1. Ba4Mo2SO7 [C2/m, No. 12]: HSE06 V/N 16.6 Å³/atom
2. UCoAs2 [P4/nmm, No. 129]: LDA+SOC (remark: doubtful) density of states within about 0.2 eV of the Fermi energy 1.597 states/eV per atom, highest spin magnetic moment among all atomic sites 0.778 Bohr magnetons, largest single-atom μ_orb (magnitude) 1.201 Bohr magnetons